First-principles data

c-boron nitride, N_{B} defect, charge -1, spin 1/2, about Cs symmetry, nucleus: B with 4 N at 1.51 to 1.59 Å, 1.51 Å from the atom with the most spin | DD-PBE0 on HSE06 geometries | isotropic component of the boron-11 hyperfine interaction: -5.48 MHz | ¹¹B anisotropic hyperfine constant b (A∥ = a + 2b): 2.22 MHz | C_Q(¹¹B): -0.83 MHz | Voronoi spin population of the atom: -0.004 electrons